crystal & system & method & remark & result \\
\hline
near-interface O interstitial in the o-Hf0.5Zr0.5O2(100)/a-SiO2 stack & 0.5 Å into amorphous SiO2 from interface 2, bonded to 1 O + 1 Zr at charge 0 and to 1 Hf + 1 Si + 1 Zr at charge -2 & HSE06 & one site in one model; this method missed its lab check & ε(0/-2) − E_VBM (orthorhombic Hf0.5Zr0.5O2) 1.67 eV; (0/-2) charge transition level relative to the o-Hf0.5Zr0.5O2 CBM, measured downward 3.90 eV; defect level (0/-2) above E_V of a-SiO2 2.13 eV; separation between the amorphous SiO2 conduction-band edge and the 0/-2 trap level, E_C − E_t 5.34 eV \\
O vacancy near the interface of orthorhombic Hf0.5Zr0.5O2(100) on amorphous Al2O3 & in orthorhombic Hf0.5Zr0.5O2, 5.9 Å from interface 1, at a mixed 1Hf/2Zr coordinated site & TASK & one site in one model; a metastable level in HSE06; the same calculation in HSE06 missed its lab check & ε(+1/0) − E_VBM (orthorhombic Hf0.5Zr0.5O2) 3.73 eV; ε(0/-1) − E_VBM (orthorhombic Hf0.5Zr0.5O2) 4.65 eV; ε(-1/-2) − E_VBM (orthorhombic Hf0.5Zr0.5O2) 4.58 eV \\